{"formula": "lead dioxide(100) surface", "sg": "Pnma", "case": "4.1 Å slab", "experiment": "bulk PbO2 (β, P42/mnm): optical gap 1.7 eV", "xc": "HSEsol+SOC", "calculated band gap [eV]": 1.1}
{"formula": "Ni10Al2Se3S", "sg": "Amm2", "xc": "rev-vdW-DF2", "volume per atom [Å3/atom]": 14}
{"formula": "Cu4GaTe5", "sg": "Cm", "case": "neutral Ga on the Cu site (GaCu) (site 1 of 4), vs. pure elements, 30 atoms/cell", "xc": "SevenNet-0 (machine-learned potential)", "defect formation energy [eV]": -0.8}
{"formula": "alpha-SnO", "sg": "P4/nmm", "case": "sheet, 3 layers", "xc": "LDA", "cleaving energy [J m⁻²]": 0.5}